First-principles data

Crystal & Space group & Functional & Length of lattice vector a [angstrom] & Unit-cell parameter c [angstrom] \\
\hline
Ti7Nb3Ga3Sb3 & P-62m & DFT-r2SCAN & 7.843 & 5.286 \\
La2Pd4InGe3 & P-4m2 & DFT-r2SCAN & 4.375 & 10.55 \\